HSE06 hybrid DFT gives InZnPS (space group P-42<sub>1</sub>m) a total magnetic moment per atom of 0.0 μB per atom.

r2SCAN+U+rVV10 predicts that MnPtBr6 (space group R-3) has a total magnetic moment per atom of 0.0 μB per atom.

r2SCAN+rVV10 predicts that B1 LiCl has a total magnetic moment per atom of 0.0 μB per atom.

DFT (PBEsol) predicts that Nb6HgIn (space group Pm-3) has a total magnetic moment per atom of 0.0 μB per atom.

r2SCAN meta-GGA gives Be<sub>2</sub>ThB<sub>6</sub> (space group Immm) a total magnetic moment per atom of 0.0 μB per atom.

r2SCAN meta-GGA gives Rh<sub>2</sub>LiSb (space group F-43m) a total magnetic moment per atom of 0.0 μB per atom.

r2SCAN+rVV10 predicts that ScNaAs<sub>2</sub>O<sub>7</sub> (space group C2) has a total magnetic moment per atom of 0.0 μB per atom.

r2SCAN meta-GGA predicts that Yb<sub>4</sub>Sb<sub>2</sub>S (space group I-42d) has a total magnetic moment per atom of 0.0 μB per atom.